Compound & Space group & Functional & Remark & Second-harmonic coefficient (d11) [pm/V] & Second-harmonic coefficient (d23) [pm/V] & Second-harmonic coefficient (d12) [pm/V] & Second-harmonic coefficient (d31) [pm/V] & Second-harmonic coefficient (d22) [pm/V] & Second-harmonic coefficient (d32) [pm/V] \\
\hline
triclinic GaSeS & P1, #1 & r2SCAN & signs depend on the cell's orientation & 61.1 & 34.8 & 31.5 & -31.1 & 27.7 & -27.0 \\